Calculated properties

SnZn2Cu4GeSe8 in No. 38
functional: MACE-MPA-0 (machine-learned potential)
K_0: 57 GPa

Mn2Co2SiGe in P-6m2, (11-20) surface, 4.0 Å film
functional: PBEsol
average nearest-neighbor distance: 2.417 angstrom
slab thickness between the outermost nuclei: 2.458 angstrom
shortest interatomic distance: 2.365 angstrom

Ni2CuTe4S2 in Cm
functional: HSE06+D3(BJ)
remark: doubtful: the cell and its end members may not have kept one structure
mixing enthalpy with respect to C2/m Ni2CuTe6 and C2/m Ni2CuS6: 35.93 meV/atom

La8Ge5Bi in No. 82, neutral vacant Ge site (site 1 of 2), 28-atom cell
functional: r2SCAN
N(E) within ~0.4 eV of E_F: 0.790 states/eV per atom

GaInP2 in No. 8
functional: r2SCAN
E_form: -0.43 eV per atom

InAlBSb3 in Cm, (010) surface, 4.2 Å film
functional: PBEsol
IP: 4.91 eV

Pt7Ag4 in C2/m, (100) surface, 8.9 Å film
functional: PBEsol
surface formation energy: 1.57 J/m2

Sn5GeSe12 in C2
functional: PET-OMat-S+D3(BJ) (machine-learned potential)
isotropic aggregate V_S: 1.340 km s⁻¹
Debye temperature derived from elastic moduli: 138.3 K